DFT results

r2SCAN on r2SCAN+rVV10 geometries gives a surface Ru atom (bonded to O and 9 Ru, and to Ru of the adsorbate; 1.1 Å below the adsorbate-free surface's top heavy atom; one of 3 alike) beside the adsorbed product of the step Ru(EtCp)2 → Ru(EtCp)* + EtCp* on Ru(0001), with a quarter layer of O in hcp hollows (2×2) (coverage 0.99 per nm²) (remark: the product may have lower forms) a Bader charge of Ru (ground state) of 0.23 e, a Bader charge of Ru (with the core hole, counting its charge) of -0.08 e and a range of the initial-state Ru 3d5/2 shifts over the like atoms (highest less lowest) of 0.11 eV.